{"formula": "NiP3", "sg": "Im-3", "case": "wavelength: 633, thickness: 10", "xc": "r2SCAN, from the optical spectrum", "plasma energy of the free electrons [eV]": 2.66}